Task: estimate the PBE result for W3Co8Al (R3m).
Answer: E_form -0.02 eV/atom

Q: What does PBE give for R-niobium(V) oxide (C2/m) (remark: doubtful: it includes the strain energy of another functional's geometry)?
A: The E_form is -2.70 eV/atom.
In the lab, Nb2O5 (phase not stated) shows a formation enthalpy of -463.2 kcal/mol, or -2.869 eV/atom (298 K).